Simulation summary

formula	space group	case	theory	remark	result
4H-SiC	P63mc, #186	aluminum in an interstitial position, 4H polytype, charge +3	HSE06 hybrid DFT	-	interatomic separation r(Al-C) for the 4 C atoms closest to Al 1.88 Å; harmonic aluminum–carbon stretch constant for the 4 closest carbon atoms 12.8 eV/Å²; interatomic separation r(Al-Si) for the 6 Si atoms closest to Al 2.36 Å; harmonic aluminum–silicon stretch constant for the 6 closest silicon atoms 9.7 eV/Å²
C	Fd-3m, #227	aluminum in an interstitial position, charge +2, 1 unpaired electron	DFT (PBEsol)	from a small supercell, whose images affect the defect strongly	Al–C distance (5th nearest C atom) 1.79 Å; spring constant along the line from aluminum to the 5th closest carbon atom 20.9 eV/Å²; distance from Al to each of its 6th through 7th closest C neighbors 1.91 Å; bond-stretching force constant k between Al and its 6th through 7th closest C atoms 13.5 eV/Å²; distance from Al to each of its 8th through 9th closest C neighbors 1.93 Å; bond-stretching force constant k between Al and its 8th through 9th closest C atoms 12.4 eV/Å²